First-principles data

pseudomorphic Cu on clean cubic TaN(100); RPBE (remark: the same calculation in r2SCAN+rVV10 missed its lab check on wetting; depends on the slab's thickness, as the crystal is unstable; a layer relaxed to another structure in this method; includes a change of the substrate itself; a soft, vacancy-free slab, unlike the real crystal); energy per atom to add monolayer 2 from the unstrained bulk metal -0.40 eV